* Σ51 (117)[1-10] symmetric tilt grain boundary in fcc Ir: r2SCAN + Landauer transport (remark: this method missed its lab check) RA 0.604 fΩ m², 1 − T̄ (T̄ = mean electron transmission probability) 55.2 %, conductance per area from the Landauer formula 0.9133 ×10¹⁵ S/m²
* the (22-41)[1-100] symmetric tilt grain boundary in hcp Zr: LAK + Landauer transport (remark: the same calculation in r2SCAN missed its lab check; may depend on the cell's size) RA 2.48 fΩ m², 1 − T̄ (T̄ = mean electron transmission probability) 54.3 %, conductance per area from the Landauer formula 0.2188 ×10¹⁵ S/m²
* Σ51 (551)[1-10] symmetric tilt grain boundary in CsCl-type RhAl: r2SCAN + Landauer transport (remark: this method missed its lab check on pure metals' clean boundaries) RA 2.89 fΩ m², 1 − T̄ (T̄ = mean electron transmission probability) 54.6 %, conductance per area from the Landauer formula 0.1887 ×10¹⁵ S/m²
* the CsCl-type RuAl(110) / 11 atomic planes of Ta-terminated rock-salt TaN(111) / CsCl-type RuAl(110) junction, listed from the bottom up, matched at 8:12:8 surface cells, strained by up to 3%, each crystal's close-packed rows turned from the last one's by 7° then 7°: PBEsol + Landauer transport (remark: the same calculation in r2SCAN missed its lab check on sharp joins of pure metals; an idealized interface; a layer is distorted or partly rebuilt) RA 4.19 fΩ m², 1 − T̄ (T̄ = mean electron transmission probability) 85.1 %, conductance per area from the Landauer formula 0.2031 ×10¹⁵ S/m²
* Σ67 (337)[1-10] symmetric tilt grain boundary in fluorite NiSi2: r2SCAN + Landauer transport (remark: this method missed its lab check on pure metals' clean boundaries; a lower structure may exist; may depend on the cell's size) RA 2.60 fΩ m², 1 − T̄ (T̄ = mean electron transmission probability) 58.9 %, conductance per area from the Landauer formula 0.2266 ×10¹⁵ S/m²
* Σ9 (114)[1-10] symmetric tilt grain boundary in rock-salt ZrN: r2SCAN + Landauer transport (remark: this method missed its lab check on pure metals' clean boundaries; may not be converged) RA 3.13 fΩ m², 1 − T̄ (T̄ = mean electron transmission probability) 77.4 %, conductance per area from the Landauer formula 0.2472 ×10¹⁵ S/m²
* fcc Cu Σ9[1-10](221) STGB: r2SCAN + Landauer transport (remark: this method missed its lab check) RA 0.248 fΩ m², 1 − T̄ (T̄ = mean electron transmission probability) 22.1 %, conductance per area from the Landauer formula 0.8884 ×10¹⁵ S/m²
* C54 TiSi2(001) homojunction with 11.9 F at./nm² at the interface, stack given bottom-up, no twist between close-packed rows, shortest axis a, longest axis c: r2SCAN + Landauer transport (remark: this method missed its lab check on sharp joins of pure metals; an idealized interface; a lower structure may exist) RA 16.6 fΩ m², 1 − T̄ (T̄ = mean electron transmission probability) 89.9 %, conductance per area from the Landauer formula 0.05417 ×10¹⁵ S/m²
* Σ21 (111) twist grain boundary in fcc Rh: r2SCAN + Landauer transport (remark: this method missed its lab check) RA 0.281 fΩ m², 1 − T̄ (T̄ = mean electron transmission probability) 38.4 %, conductance per area from the Landauer formula 1.364 ×10¹⁵ S/m²
* asymmetric 35.4° grain boundary (1 -4 1)/(-11 -4 5) (Σ27) in fcc Al: LAK + Landauer transport (remark: the same calculation in r2SCAN missed its lab check; a form of nearly equal energy has another resistance) RA 0.389 fΩ m², electron reflection coefficient R (mean), (1 -4 1) side incidence 36.3 %, electron reflection coefficient R (mean), (-11 -4 5) side incidence 34.5 %, conductance per area from the Landauer formula 0.9096 ×10¹⁵ S/m²
* [1-100](11-22) symmetric tilt GB (tilt axis, then GB plane) in hcp Ru: PBEsol + Landauer transport (remark: the same calculation in r2SCAN missed its lab check) RA 0.393 fΩ m², 1 − T̄ (T̄ = mean electron transmission probability) 39.6 %, conductance per area from the Landauer formula 1.009 ×10¹⁵ S/m²
* the (311) twin boundary in C11b MoSi2: r2SCAN + Landauer transport (remark: this method missed its lab check on pure metals' clean boundaries; sensitive to the cell, as the crystal has few channels; may not be converged) RA 13.6 fΩ m², 1 − T̄ (T̄ = mean electron transmission probability) 61.0 %, conductance per area from the Landauer formula 0.04498 ×10¹⁵ S/m²
* the hcp Ru(0001) / Si-terminated fluorite NiSi2(111) junction, listed from the bottom up, matched at 13:7 surface cells, strained by up to 1.7%, each crystal's close-packed rows turned from the last one's by 5°: r2SCAN + Landauer transport (remark: this method missed its lab check on sharp joins of pure metals; an idealized interface) RA 2.69 fΩ m², mean electron reflectance for upward incidence from the lower Ru 84.1 %, average reflection probability of electrons arriving from the overlying NiSi2 57.9 %, conductance per area from the Landauer formula 0.2644 ×10¹⁵ S/m²
* Σ19 (116)[1-10] symmetric tilt grain boundary in bcc Mo: r2SCAN + Landauer transport (remark: this method missed its lab check) RA 0.856 fΩ m², 1 − T̄ (T̄ = mean electron transmission probability) 51.4 %, conductance per area from the Landauer formula 0.6013 ×10¹⁵ S/m²
* Cu(111)/Al3Ir(11-20) heterointerface (fcc Cu, P63/mmc Al3Ir), stacking listed from the bottom, 21:2 coincidence supercell, up to 2.6% strain, close-packed rows aligned: PBEsol with spin–orbit coupling + Landauer transport (remark: the same calculation in r2SCAN missed its lab check on sharp joins of pure metals; an idealized interface) RA 3.62 fΩ m², mean electron reflectance for upward incidence from the lower Cu 84.6 %, average reflection probability of electrons arriving from the overlying Al3Ir 40.2 %, conductance per area from the Landauer formula 0.1721 ×10¹⁵ S/m²
* Ir-rich antiphase boundary formed on (1 1 1) between domains of CsCl-type IrAl displaced by 1/2[1 -1 1]: PBEsol with spin–orbit coupling + Landauer transport (remark: the same calculation in r2SCAN missed its lab check on pure metals' clean boundaries; may not be converged) RA 5.72 fΩ m², 1 − T̄ (T̄ = mean electron transmission probability) 63.8 %, conductance per area from the Landauer formula 0.1115 ×10¹⁵ S/m²
* the hcp Ru(0001) / C40 TaSi2(0001) junction, listed from the bottom up, matched at 3:1 surface cells, strained by up to 1%, close-packed rows parallel: r2SCAN + Landauer transport (remark: this method missed its lab check on sharp joins of pure metals; an idealized interface) RA 3.27 fΩ m², mean electron reflectance for upward incidence from the lower Ru 88.1 %, average reflection probability of electrons arriving from the overlying TaSi2 41.7 %, conductance per area from the Landauer formula 0.1985 ×10¹⁵ S/m²
* junction with 7 monolayers of bcc W(110) between two fcc Rh(111) electrodes, bottom-to-top order, 6:5:6 commensurate interface supercell (surface cells per layer), max. strain 2.6%, layer-to-layer twist of close-packed rows 19°, then 19°, top electrode twinned with respect to the bottom one: PBEsol + Landauer transport (remark: the same calculation in r2SCAN missed its lab check on sharp joins of pure metals; an idealized interface) RA 2.21 fΩ m², 1 − T̄ (T̄ = mean electron transmission probability) 83.0 %, conductance per area from the Landauer formula 0.3762 ×10¹⁵ S/m²
* [1-10] asymmetric tilt boundary Σ3(11-1)/(-1-15) in BCC W: PBEsol + Landauer transport (remark: the same calculation in r2SCAN missed its lab check) RA 1.13 fΩ m², electron reflection coefficient R (mean), (11-1) side incidence 50.8 %, electron reflection coefficient R (mean), (-1-15) side incidence 52.2 %, conductance per area from the Landauer formula 0.4564 ×10¹⁵ S/m²
* Σ35 (513)[11-2] symmetric tilt grain boundary in fcc Au: r2SCAN + Landauer transport (remark: this method missed its lab check) RA 0.193 fΩ m², 1 − T̄ (T̄ = mean electron transmission probability) 14.6 %, conductance per area from the Landauer formula 0.7591 ×10¹⁵ S/m²
* fluorite CoSi2(111)/CoSi2(111) interface (Si termination on both sides) with 11.4 × 10¹⁴ Cl atoms/cm², written from bottom to top, close-packed rows parallel, upper lead a twin of the lower: r2SCAN + Landauer transport (remark: this method missed its lab check on sharp joins of pure metals; an idealized interface; tunneling, so only an order of magnitude) RA 256 fΩ m², 1 − T̄ (T̄ = mean electron transmission probability) 99.5 %, conductance per area from the Landauer formula 0.003884 ×10¹⁵ S/m²
* the fcc Rh(111) / 7 atomic planes of hcp Ru(0001) / fcc Rh(111) junction, listed from the bottom up, strained by up to 0.4%, close-packed rows parallel, the two leads twinned: r2SCAN + Landauer transport (remark: this method missed its lab check on sharp joins of pure metals; an idealized interface; it has moments that may be an artifact) RA 0.523 fΩ m², 1 − T̄ (T̄ = mean electron transmission probability) 53.6 %, conductance per area from the Landauer formula 1.024 ×10¹⁵ S/m²
* heterostructure with two bcc Mo(110) leads separated by an hcp Ti(0001) spacer 7 atomic layers thick, bottom-to-top order, commensurate at 15:14:15 surface unit cells, ≤0.9% strain, close-packed directions aligned: r2SCAN + Landauer transport (remark: this method missed its lab check on sharp joins of pure metals; an idealized interface) RA 3.77 fΩ m², 1 − T̄ (T̄ = mean electron transmission probability) 81.3 %, conductance per area from the Landauer formula 0.2154 ×10¹⁵ S/m²
* (10-12)[1-210] symmetric tilt grain boundary in AlB2-type TiB2: PBEsol + Landauer transport (remark: the same calculation in r2SCAN missed its lab check on pure metals' clean boundaries) RA 3.54 fΩ m², 1 − T̄ (T̄ = mean electron transmission probability) 52.3 %, conductance per area from the Landauer formula 0.1477 ×10¹⁵ S/m²